Computed values

With PBEsol, we obtain for Li4OBr2 (I4/mmm) a volume per atom of 14.7 Å³ per atom.
With AM05, we obtain for TaNb (Fd-3m) a ΔE_f of 0.00 eV/atom.